First-principles data

| compound | case | theory | remark | result |
|---|---|---|---|---|
| OH on W(110) with one threefold-hollow O per two surface W atoms in a (2×1) arrangement | not dissociated, surface concentration 0.88E14 cm-2 | r²SCAN+rVV10 | - | surface preparation energy (distortion to the adsorption geometry) 0.14 eV; adsorbate preparation energy 0.01 eV; interaction energy of the deformed adsorbate and surface -4.42 eV; nonlocal correlation contribution to the adsorption energy (dispersion) -0.17 eV; change in zero-point vibrational energy on adsorption 0.14 eV; highest normal-mode wavenumber of the adsorbate in the harmonic approximation 3686 cm-1 |
| SiMe3(OEt) adsorbed on bare θ-TaN(0001), ending in Ta | not dissociated, surface concentration 1.12E14 cm-2 | r²SCAN+rVV10 | the surface is metastable, as it has a lower form; at best metastable, as a reacted form is lower in r2SCAN+rVV10 | surface preparation energy (distortion to the adsorption geometry) 0.21 eV; adsorbate preparation energy 1.51 eV; interaction energy of the deformed adsorbate and surface -2.87 eV; nonlocal correlation contribution to the adsorption energy (dispersion) -0.76 eV |
| RuO4 adsorbed on chlorinated m-HfO2(-111) (2.3 nm⁻² terminal Cl, 6.9 nm⁻² bridging Cl) | not dissociated, surface concentration 0.76E14 cm-2 | r²SCAN+rVV10 | - | surface preparation energy (distortion to the adsorption geometry) 0.01 eV; adsorbate preparation energy 0.00 eV; interaction energy of the deformed adsorbate and surface -0.39 eV; nonlocal correlation contribution to the adsorption energy (dispersion) -0.23 eV; change in zero-point vibrational energy on adsorption 0.01 eV; highest normal-mode wavenumber of the adsorbate in the harmonic approximation 986 cm-1 |
| imidazole adsorbed on hydroxylated α-Al2O3(0001), with 15.3 bridging OH per nm² | not dissociated, surface concentration 0.73E14 cm-2 | r²SCAN+rVV10 | - | surface preparation energy (distortion to the adsorption geometry) 0.07 eV; adsorbate preparation energy 0.04 eV; interaction energy of the deformed adsorbate and surface -0.80 eV; nonlocal correlation contribution to the adsorption energy (dispersion) -0.28 eV |
| octafluorocyclobutane adsorbed on bare bixbyite Y2O3(111) | not dissociated, surface concentration 0.52E14 cm-2 | r²SCAN+rVV10 | - | surface preparation energy (distortion to the adsorption geometry) 0.01 eV; adsorbate preparation energy 0.04 eV; interaction energy of the deformed adsorbate and surface -0.75 eV; nonlocal correlation contribution to the adsorption energy (dispersion) -0.37 eV |
| PH2(tBu) adsorbed on α-cristobalite SiO2(101) with 4.9 single silanols per nm² | not dissociated, surface concentration 0.61E14 cm-2 | r²SCAN+rVV10 | - | surface preparation energy (distortion to the adsorption geometry) 0.14 eV; adsorbate preparation energy 0.02 eV; interaction energy of the deformed adsorbate and surface -0.76 eV; nonlocal correlation contribution to the adsorption energy (dispersion) -0.26 eV |
| NH3 adsorbed on InP(100)-(2×2), ending in P dimers with one H each | coverage 0.72 per nm², intact | r²SCAN+rVV10 | - | surface preparation energy (distortion to the adsorption geometry) 0.12 eV; adsorbate preparation energy 0.00 eV; interaction energy of the deformed adsorbate and surface -0.63 eV; nonlocal correlation contribution to the adsorption energy (dispersion) -0.13 eV; change in zero-point vibrational energy on adsorption 0.08 eV; highest normal-mode wavenumber of the adsorbate in the harmonic approximation 3565 cm-1 |
| ZrCp(NMe2)3 adsorbed on bare Ir(111) | coverage 0.98 per nm², intact | r²SCAN+rVV10 | at best metastable, as a reacted form is lower in r2SCAN+rVV10 | surface preparation energy (distortion to the adsorption geometry) 1.06 eV; adsorbate preparation energy 1.67 eV; interaction energy of the deformed adsorbate and surface -6.15 eV; nonlocal correlation contribution to the adsorption energy (dispersion) -1.63 eV |
| aniline/Ru(0001) adsorption system with a clean substrate surface | not dissociated, surface concentration 0.99E14 cm-2 | r²SCAN+rVV10 | - | surface preparation energy (distortion to the adsorption geometry) 0.19 eV; adsorbate preparation energy 0.96 eV; interaction energy of the deformed adsorbate and surface -4.62 eV; nonlocal correlation contribution to the adsorption energy (dispersion) -0.87 eV |
| SiMe3Cl adsorbed on a free monolayer of h-BN | not dissociated, surface concentration 0.74E14 cm-2 | r²SCAN+rVV10 | - | surface preparation energy (distortion to the adsorption geometry) 0.00 eV; adsorbate preparation energy 0.00 eV; interaction energy of the deformed adsorbate and surface -0.34 eV; nonlocal correlation contribution to the adsorption energy (dispersion) -0.24 eV |
| pyridine adsorbed on bare AlN(10-10) | not dissociated, surface concentration 1.08E14 cm-2 | r²SCAN+rVV10 | - | surface preparation energy (distortion to the adsorption geometry) 0.24 eV; adsorbate preparation energy 0.05 eV; interaction energy of the deformed adsorbate and surface -2.26 eV; nonlocal correlation contribution to the adsorption energy (dispersion) -0.28 eV |
| pyrrole adsorbed on Co(0001), with a full layer of H in fcc hollows | not dissociated, surface concentration 1.19E14 cm-2 | r²SCAN+rVV10 | - | surface preparation energy (distortion to the adsorption geometry) 0.01 eV; adsorbate preparation energy 0.00 eV; interaction energy of the deformed adsorbate and surface -0.53 eV; nonlocal correlation contribution to the adsorption energy (dispersion) -0.34 eV |
| InMe3 adsorbed on bare C54-TiSi2(001) | not dissociated, surface concentration 0.64E14 cm-2 | r²SCAN+rVV10 | the thin slab distorts; the surface is metastable, as it has a lower form; at best metastable, as a reacted form is lower in r2SCAN+rVV10 | surface preparation energy (distortion to the adsorption geometry) 0.21 eV; adsorbate preparation energy 1.23 eV; interaction energy of the deformed adsorbate and surface -3.20 eV; nonlocal correlation contribution to the adsorption energy (dispersion) -0.45 eV |
| SiH3(NEt2) adsorbed on bare CoSi2(111), ending in a Si-Co-Si trilayer | coverage 0.91 per nm², intact | r²SCAN+rVV10 | at best metastable, as a reacted form is lower in r2SCAN+rVV10 | surface preparation energy (distortion to the adsorption geometry) 0.10 eV; adsorbate preparation energy 0.46 eV; interaction energy of the deformed adsorbate and surface -1.64 eV; nonlocal correlation contribution to the adsorption energy (dispersion) -0.56 eV |
| CO adsorbed on Si(110), with one H on each top Si atom | coverage 0.80 per nm², intact | r²SCAN+rVV10 | - | surface preparation energy (distortion to the adsorption geometry) 0.00 eV; adsorbate preparation energy 0.00 eV; interaction energy of the deformed adsorbate and surface -0.09 eV; nonlocal correlation contribution to the adsorption energy (dispersion) -0.07 eV; change in zero-point vibrational energy on adsorption 0.01 eV; highest normal-mode wavenumber of the adsorbate in the harmonic approximation 2190 cm-1 |
| Si(nPr)(OMe)3 adsorbed on bare TiN(100) | not dissociated, surface concentration 0.56E14 cm-2 | r²SCAN+rVV10 | - | surface preparation energy (distortion to the adsorption geometry) 0.72 eV; adsorbate preparation energy 4.07 eV; interaction energy of the deformed adsorbate and surface -7.07 eV; nonlocal correlation contribution to the adsorption energy (dispersion) -0.90 eV |
| acetic acid adsorbed on fluorinated wurtzite ZnO(10-10), with 11.9 F per nm² | not dissociated, surface concentration 0.75E14 cm-2 | r²SCAN+rVV10 | the surface is metastable, as it has a lower form | surface preparation energy (distortion to the adsorption geometry) 0.86 eV; adsorbate preparation energy 0.50 eV; interaction energy of the deformed adsorbate and surface -2.79 eV; nonlocal correlation contribution to the adsorption energy (dispersion) -0.35 eV |
| Cl2 adsorbate on a free graphene layer | not dissociated, surface concentration 0.77E14 cm-2 | r²SCAN+rVV10 | - | surface preparation energy (distortion to the adsorption geometry) 0.00 eV; adsorbate preparation energy 0.00 eV; interaction energy of the deformed adsorbate and surface -0.22 eV; nonlocal correlation contribution to the adsorption energy (dispersion) -0.11 eV; change in zero-point vibrational energy on adsorption 0.01 eV; highest normal-mode wavenumber of the adsorbate in the harmonic approximation 494 cm-1 |
| AlCl3 adsorbed on the clean Nb(110) surface | not dissociated, surface concentration 0.81E14 cm-2 | r²SCAN+rVV10 | at best metastable, as a reacted form is lower in r2SCAN+rVV10 | surface preparation energy (distortion to the adsorption geometry) 0.21 eV; adsorbate preparation energy 0.86 eV; interaction energy of the deformed adsorbate and surface -3.77 eV; nonlocal correlation contribution to the adsorption energy (dispersion) -0.45 eV; change in zero-point vibrational energy on adsorption 0.00 eV; highest normal-mode wavenumber of the adsorbate in the harmonic approximation 471 cm-1 |
| NF3 adsorbed on 4H-SiC(0001), with one OH on each top Si atom | coverage 1.02 per nm², intact | r²SCAN+rVV10 | an idealized termination | surface preparation energy (distortion to the adsorption geometry) 0.00 eV; adsorbate preparation energy 0.00 eV; interaction energy of the deformed adsorbate and surface -0.22 eV; nonlocal correlation contribution to the adsorption energy (dispersion) -0.14 eV; change in zero-point vibrational energy on adsorption 0.02 eV; highest normal-mode wavenumber of the adsorbate in the harmonic approximation 1047 cm-1 |
| Pt(MeCp)Me3 adsorbed on bare Rh(111) | not dissociated, surface concentration 1.01E14 cm-2 | r²SCAN+rVV10 | partly dissociated, with a bond stretched by over 18% | surface preparation energy (distortion to the adsorption geometry) 0.56 eV; adsorbate preparation energy 4.86 eV; interaction energy of the deformed adsorbate and surface -7.87 eV; nonlocal correlation contribution to the adsorption energy (dispersion) -1.22 eV |
| HfCp2Cl2 adsorbed on bare Cu(111) | not dissociated, surface concentration 1.14E14 cm-2 | r²SCAN+rVV10 | - | surface preparation energy (distortion to the adsorption geometry) 0.04 eV; adsorbate preparation energy 0.05 eV; interaction energy of the deformed adsorbate and surface -1.01 eV; nonlocal correlation contribution to the adsorption energy (dispersion) -0.66 eV |
| CHF3 on rutile-phase SnO2(110) bearing 4.7 singly coordinated OH and 4.7 bridging OH per nm² | not dissociated, surface concentration 0.78E14 cm-2 | r²SCAN+rVV10 | - | surface preparation energy (distortion to the adsorption geometry) 0.04 eV; adsorbate preparation energy 0.01 eV; interaction energy of the deformed adsorbate and surface -0.38 eV; nonlocal correlation contribution to the adsorption energy (dispersion) -0.17 eV; change in zero-point vibrational energy on adsorption 0.02 eV; highest normal-mode wavenumber of the adsorbate in the harmonic approximation 3153 cm-1 |
| ZrCp(NMe2)3 adsorbed on hydroxylated monoclinic ZrO2(-111), with 4.5 bridging OH per nm² | not dissociated, surface concentration 0.75E14 cm-2 | r²SCAN+rVV10 | - | surface preparation energy (distortion to the adsorption geometry) 0.67 eV; adsorbate preparation energy 1.54 eV; interaction energy of the deformed adsorbate and surface -3.81 eV; nonlocal correlation contribution to the adsorption energy (dispersion) -0.93 eV |